{"compound": "Ba4BiOTe", "space_group": "Cmcm", "method": "r2SCAN+rVV10", "electric field gradient Vzz at Bi [×10²¹ V/m²]": 9.00, "EFG asymmetry parameter η at the Bi site": 0.42, "unsigned quadrupole coupling constant (QCC) of Bi [MHz]": 91.9, "highest zero-field quadrupole resonance frequency of the Bi nuclei [MHz]": 15.1, "electric field gradient Vzz at O [×10²¹ V/m²]": 2.65, "EFG asymmetry parameter η at the O site": 0.11}
{"compound": "tetragonal zirconium telluride Zr₃Te₂", "space_group": "I4/mmm", "method": "r2SCAN+rVV10", "electric field gradient Vzz at Te [×10²¹ V/m²]": 5.75, "EFG asymmetry parameter η at the Te site": 0.00}
{"compound": "Ti6Sn2P", "space_group": "P-62m", "method": "DFT-r2SCAN", "electric field gradient Vzz at Sn [×10²¹ V/m²]": 13.9, "EFG asymmetry parameter η at the Sn site": 0.00, "electric field gradient Vzz at P [×10²¹ V/m²]": -2.01, "EFG asymmetry parameter η at the P site": 0.00}
{"compound": "monoclinic Sc₂Pd₃Ga₂ intermetallic", "space_group": "C2/m", "method": "DFT-r2SCAN", "electric field gradient Vzz at Sc [×10²¹ V/m²]": 2.05, "EFG asymmetry parameter η at the Sc site": 0.95, "unsigned quadrupole coupling constant (QCC) of Sc [MHz]": 10.9, "highest zero-field quadrupole resonance frequency of the Sc nuclei [MHz]": 2.11, "electric field gradient Vzz at Ga [×10²¹ V/m²]": -5.03, "EFG asymmetry parameter η at the Ga site": 0.53}
{"compound": "triclinic CoF₂·2H₂O", "space_group": "P1̄", "method": "r2SCAN+U+rVV10", "electric field gradient Vzz at Co [×10²¹ V/m²]": -10.8, "EFG asymmetry parameter η at the Co site": 0.84, "unsigned quadrupole coupling constant (QCC) of Co [MHz]": 110, "highest zero-field quadrupole resonance frequency of the Co nuclei [MHz]": 21.7, "electric field gradient Vzz at O [×10²¹ V/m²]": -15.1, "EFG asymmetry parameter η at the O site": 0.59}
{"compound": "monoclinic lithium calcium uranium telluride Li₂CaUTe₄", "space_group": "P2/m", "method": "r2SCAN+rVV10", "electric field gradient Vzz at Ca [×10²¹ V/m²]": 0.43, "EFG asymmetry parameter η at the Ca site": 0.34, "unsigned quadrupole coupling constant (QCC) of Ca [MHz]": 0.427, "highest zero-field quadrupole resonance frequency of the Ca nuclei [MHz]": 0.090}
{"compound": "trigonal ZnSnTeO₆", "space_group": "P321", "method": "DFT-r2SCAN", "electric field gradient Vzz at Zn [×10²¹ V/m²]": -1.18, "EFG asymmetry parameter η at the Zn site": 0.46, "unsigned quadrupole coupling constant (QCC) of Zn [MHz]": 3.49, "highest zero-field quadrupole resonance frequency of the Zn nuclei [MHz]": 1.01, "electric field gradient Vzz at Sn [×10²¹ V/m²]": -3.71, "EFG asymmetry parameter η at the Sn site": 0.03}
{"compound": "RbLiSe", "space_group": "P4/nmm", "method": "r2SCAN+rVV10", "electric field gradient Vzz at Rb [×10²¹ V/m²]": 0.73, "EFG asymmetry parameter η at the Rb site": 0.00, "unsigned quadrupole coupling constant (QCC) of Rb [MHz]": 2.36, "highest zero-field quadrupole resonance frequency of the Rb nuclei [MHz]": 1.18, "electric field gradient Vzz at Li [×10²¹ V/m²]": 0.076, "EFG asymmetry parameter η at the Li site": 0.00}
{"compound": "monoclinic ZnVSi₂O₆", "space_group": "C2/c", "method": "r2SCAN+U", "electric field gradient Vzz at Zn [×10²¹ V/m²]": -9.76, "EFG asymmetry parameter η at the Zn site": 0.27, "unsigned quadrupole coupling constant (QCC) of Zn [MHz]": 28.8, "highest zero-field quadrupole resonance frequency of the Zn nuclei [MHz]": 8.52, "electric field gradient Vzz at V [×10²¹ V/m²]": -2.01, "EFG asymmetry parameter η at the V site": 0.53}
{"compound": "monoclinic tantalum diselenide (TaSe₂)", "space_group": "C2/m", "method": "r2SCAN+rVV10", "electric field gradient Vzz at Ta [×10²¹ V/m²]": -31.0, "EFG asymmetry parameter η at the Ta site": 0.58, "unsigned quadrupole coupling constant (QCC) of Ta [MHz]": 2374, "highest zero-field quadrupole resonance frequency of the Ta nuclei [MHz]": 491}
{"compound": "monoclinic cesium rubidium ruthenium oxide Cs₂RbRuO₄", "space_group": "C2", "method": "DFT-r2SCAN", "electric field gradient Vzz at Rb [×10²¹ V/m²]": 7.42, "EFG asymmetry parameter η at the Rb site": 0.96, "unsigned quadrupole coupling constant (QCC) of Rb [MHz]": 23.9, "highest zero-field quadrupole resonance frequency of the Rb nuclei [MHz]": 13.7, "electric field gradient Vzz at Ru [×10²¹ V/m²]": 1.11, "EFG asymmetry parameter η at the Ru site": 0.07}
{"compound": "orthorhombic W₂PdPt₃ intermetallic", "space_group": "Pmm2", "method": "DFT-r2SCAN", "electric field gradient Vzz at Pd [×10²¹ V/m²]": -3.13, "EFG asymmetry parameter η at the Pd site": 0.51, "unsigned quadrupole coupling constant (QCC) of Pd [MHz]": 50.0, "highest zero-field quadrupole resonance frequency of the Pd nuclei [MHz]": 14.3}